Computed values

We ran HSE06 hybrid DFT on Li₈Mn₈Ga₉SbTe₂₄ [I4̄m2] and found that its calculated electronic band gap is 1.32 eV.

We ran r2SCAN meta-GGA on TiNbAlB₆ [P6̄m2] and found that its calculated electronic band gap is 0.00 eV.